Q: What does r²SCAN give for Hf substituting for Co in Mn2CoGe (F-43m) (1 in 8)?
A: The lattice constant a is 5.952 Å, the mean distance from the doped site to its 8 nearest neighbours is 2.765 Å and the change in volume per atom is 0.252 %.